| Crystal | Space group | Theory | Calculated E_g [eV] |
|---|---|---|---|
| HfTaSiGe | P2₁/m, #11 | PBEsol+SOC | 0.0 |
| Ba₂Zn₄Si₃GeO₁₄ | Pm, #6 | DFT (LDA) | 3.1 |